Computed values

Compound, Theory, Remark, log10(k_∞/k_coll) at 100 °C, log10(k_∞/k_coll) at 200 °C, log10(k_∞/k_coll) at 300 °C, log10(k_∞/k_coll) at 400 °C
the gas-phase ligand exchange NbCl5 + SiH(CH3)3 → NbHCl4 + SiCl(CH3)3, transition-state theory with Eckart tunneling on ωB97M-V//ωB97X-D3(BJ), not checked against measurements, -11.1, -10.0, -9.2, -8.6